Computed values

When gaseous Cr(CO)5(NCMe)⁺ (doublet, cation of: (acetonitrile)pentacarbonylchromium) is calculated with ωB97X-D3(BJ), the chromium–carbon distance (centre to ligand) is 1.982 Å, the Cr–N distance is 2.060 Å, the smallest ∠(C–Cr–C) is 85 deg, the maximum C-Cr-C angle is 179 deg, the minimum C-Cr-N angle is 89 deg and the θ$_{max}$(C–Cr–N) is 180 deg.